* an O vacancy near the interface of SiO2 on the polar faces of GaN, 1.1 Å into the amorphous SiO2 from interface 2, the N face, (000-1), of GaN against SiO2, total charge 0, reaction: Si-Si + HF → Si-F + H-Si: r2SCAN (remark: one path at one site in one model; more than one step, with one saddle converged; not checked against measurements) energy of the transition state relative to the neutral site alone and HF in the gas 1.41 eV